Computed values

When Ca3Cu4Zn4 in I-43m is calculated with DFT (r2SCAN), the mean Bader atomic volume of calcium is 15.2 Å³, the mean Bader atomic volume of copper is 17.6 Å³ and the mean Bader atomic volume of zinc is 23.0 Å³.
We ran DFT (r2SCAN) on ScCuZn3 in P21/m and found that its mean Bader atomic volume of scandium is 11.9 Å³, its mean Bader atomic volume of copper is 16.6 Å³ and its mean Bader atomic volume of zinc is 16.3 Å³.
We ran DFT (r2SCAN) on Sc2FeIr9 in P4/mmm and found that its mean Bader atomic volume of scandium is 8.6 Å³, its mean Bader atomic volume of iron is 9.1 Å³ and its mean Bader atomic volume of iridium is 16.6 Å³.
When Ba6Bi2PS in P2_1/c is calculated with r2SCAN+rVV10, the mean Bader atomic volume of barium is 34.3 Å³, the mean Bader atomic volume of bismuth is 67.4 Å³, the mean Bader atomic volume of phosphorus is 42.2 Å³ and the mean Bader atomic volume of sulfur is 37.1 Å³.
We ran DFT (r2SCAN) on LaY5Mg6 in Cmmm and found that its mean Bader atomic volume of lanthanum is 32.0 Å³, its mean Bader atomic volume of yttrium is 24.2 Å³ and its mean Bader atomic volume of magnesium is 31.2 Å³.
When α-calcium tetrahydroborate in Fddd is calculated with DFT (r2SCAN), the mean Bader atomic volume of calcium is 12.9 Å³, the mean Bader atomic volume of boron is 3.7 Å³ and the mean Bader atomic volume of hydrogen is 10.1 Å³.
We ran DFT (r2SCAN) on SrPd2Cu3 in P6/mmm and found that its mean Bader atomic volume of strontium is 17.4 Å³, its mean Bader atomic volume of palladium is 18.7 Å³ and its mean Bader atomic volume of copper is 15.2 Å³.
We ran r2SCAN+rVV10 on BaYCuTe2Se in Cmcm and found that its mean Bader atomic volume of barium is 27.3 Å³, its mean Bader atomic volume of yttrium is 15.6 Å³, its mean Bader atomic volume of copper is 15.7 Å³, its mean Bader atomic volume of tellurium is 41.1 Å³ and its mean Bader atomic volume of selenium is 31.2 Å³.